r2SCAN run on 4H-SiC, S replacing C (SC), energetically preferred configuration in each charge state (remark: not checked against measurements) finished: lowest principal value of the elastic dipole tensor for q = +1, E_F = E_VBM (positive = expansive) = 10.8 eV, P_2 (principal elastic dipole components ordered P_1 ≤ P_2 ≤ P_3, positive = expansive), q = +1, E_F = E_VBM = 15.8 eV, maximum eigenvalue of the elastic dipole tensor P_ij for q = +1 and E_F = E_VBM (positive = expansive) = 17.4 eV